Simulation summary

DFT (r2SCAN) predicts that a Zn atom (bonded to 4 O at 1.91 to 2.08 Å) in a-InGaZnO (In:Ga:Zn = 4:2:3) (quenched, defect-free, sample ID 4) (remark: such values missed their lab check; a learned potential made the glass) has a ⁶⁷Zn quadrupole coupling C_Q (eQV_zz/h) of -19.7 MHz and a quadrupolar asymmetry of 0.29.

PBE0-D3(BJ)//ωB97X-D3(BJ) predicts that electron ionization of gaseous SnH3(SiH3) with neutral loss of SnH3 to leave SiH3⁺ and 2 free electrons (remark: not checked against measurements) has a thermodynamic threshold energy at 0 K of 11.01 eV.

hybrid DFT (HSE06) predicts that arsenic at an interstitial site in Al2MgO4 spinel (remark: the guest may have taken a host atom's site) has a closest arsenic–aluminum distance, charge state -3 of 2.29 Å.

r2SCAN-D4/SMD//B3LYP-D4 with 12 explicit outer waters gives the aqueous half-reaction [Fe(C2H3N3)(H2O)5]³⁺ + e⁻ ⇌ [Fe(C2H3N3)(H2O)5]²⁺ (ligand, in any protonation state: 1,2,4-triazole) (remark: the method's mean absolute error on like measurements is 0.30 V) an E° vs SHE of 0.59 V.

ωB97M-V//ωB97X-D3(BJ) gives the gas-phase dissociation SiH2(OEt)2⁺ → SiH2(OEt) + OEt⁺ (rearranged) (remark: not checked against measurements) a 0 K dissociation energy of 1.66 eV.

rev-vdW-DF2 gives the band of the antisymmetric deformation of CH3 bonded to N (mixed with the scissor of CH2 bonded to C and N; antisymmetric deformation of CH3 bonded to C; the higher in wavenumber of 2 such; 7 modes per cell) at the reacting site after the step Hf(NEtMe)4 → Hf(NEtMe)3* + NEtMe* on adsorbate-free β-Si3N4(0001) surface (1.5 nm² supercell) (remark: such values missed their lab check in r2SCAN+rVV10; the product may have lower forms) an intensity-weighted mean harmonic frequency of 1456 cm⁻¹.

r2SCAN+rVV10 gives the etch step (*Ge)(*GeH)(*Si)Si(OH) + H2O(g) → (*GeH)(*Si)Si(OH)2 + *GeH (H2O breaking the Si-Ge back bond) on Si0.5Ge0.5(100) surface with OH on the Si atom and H on the Ge atom of every dimer, on alternating sides of the dimer row (Si site with initial bond lengths Si–O 1.66 Å, Si–Si 2.36 Å, Si–Ge 2.39 and 2.47 Å, cleavage of the 2.39 Å bond, 1.22 nm² surface cell) (remark: its k-points omit Γ, so the gap may be too wide; one random arrangement of the alloy) a highest occupied level of the slab relative to the vacuum level before reaction of -4.72 eV and a vacuum-referenced lowest unoccupied eigenvalue of the slab prior to the step of -3.24 eV.

RPBE//rev-vdW-DF2 gives the reaction CH2CHCCH* + O* → CHCHCCH* + OH* on the Ir(211) surface an activation barrier with respect to the separately adsorbed reactants of 1.60 eV.

r2SCAN+rVV10 predicts that layered hexagonal (held flat) AlN with Ti on 4.17% of the cation sites and C on 4.17% of the anion sites (stress-free, one quasi-random Al46Ti2C2N46 cell) (remark: not checked against measurements) has an energy referenced to the wurtzite polymorph of 194.2 meV per formula unit.

PW6B95-D3(BJ)//ωB97X-D3(BJ) gives the product complex of the gas-phase ligand exchange In(CH3)3 + Zn(C2H5)2 → In(C2H5)(CH3)2 + Zn(C2H5)(CH3) (singlet) (remark: not checked against measurements) a H(298 K) − ΣH(free reactants, 298 K) of -32.8 kJ mol⁻¹.

HSE06 on r2SCAN geometries predicts that an O atom (bonded to 1 In and 2 Ga at 1.82 to 2.13 Å) in a-InGaZnO (In:Ga:Zn = 2:2:1) (quenched, defect-free, sample ID 8) (remark: such values missed their lab check; a learned potential made the glass) has a ¹⁷O quadrupole coupling C_Q (eQV_zz/h) of 5.44 MHz.

DFT (LDA) gives wurtzite AlN with In on 8.33% of the cation sites ((0001) film at -2% biaxial strain, one quasi-random Al44In4N48 cell) (remark: the same calculation in r2SCAN+rVV10 missed its lab check) an electronic dielectric constant in the basal plane of 4.60 and a high-frequency relative permittivity ε∞ along c of 4.88.

r2SCAN+rVV10 gives bis(2,4-dimethylpentadienyl)ruthenium adsorbed on a full inhibitor layer of acetic acid (bound by AcOH + OH* → C2H3O2* + H2O; 3.4 per nm²) on amorphous SiO2 with 4.1 OH/nm² (1.45 nm² surface unit cell) (remark: one patch of a glass that a learned potential made; the slab has a lower form) a nearest-neighbor distance from the molecule's H to surface Si of 2.75 Å, an elevation of the precursor's Ru above the highest non-hydrogen atom of the undisturbed layer of 1.5 Å and a Bader net charge of the adsorbate of 0.02 e.

RPBE-D3//r2SCAN+rVV10 predicts that WOCl4 adsorbed on clean Si(100)-(2×2), primitive cell, buckled dimers (0.85 intact molecules per nm²) (remark: the same calculation in r2SCAN+rVV10 missed its lab check; its spin isn't that in which it was relaxed; not fully relaxed; at best metastable, as a reacted form is lower in r2SCAN+rVV10) has an E_ads (negative for stable adsorption) of -1.72 eV.

r2SCAN + T-matrix and Boltzmann transport predicts that Y on In's site in ZnInGaO4 (space group R3m) (ordered model, neutral, 1e20 defects/cm³, averaged over directions) (remark: this method missed its lab check; the real, disordered material conducts heat much less well) has a lattice thermal conductivity κL at 200 K of 41.9 W/m-K, a lattice thermal conductivity κL at 400 K of 16.9 W/m-K and a lattice thermal conductivity κL at 600 K of 10.7 W/m-K.

HSE06 on r2SCAN geometries predicts that a Ga atom (neighbours O at 1.84, 1.84 and 1.85 Å; H at 1.73 Å; nearest metal Zn at 2.78 Å; 1.73 Å from the defect) at an O vacancy holding one H (charge 0; as H on metal; the missing O was bonded to 2 Ga and 1 Zn; nearest metals Ga at 1.9 Å, Ga at 2.0 Å, Ga at 2.5 Å, Zn at 2.5 Å and Zn at 3.1 Å) in amorphous Ga-Zn oxide (Ga:Zn = 1:5) (remark: a learned potential made the glass; this form is never the stable one in HSE06) has a s-orbital spin population in the atom's PAW sphere of 0.002 electrons, an atomic p spin population (PAW sphere) of 0.004 electrons and a d-orbital spin population in the atom's PAW sphere of 0.000 electrons.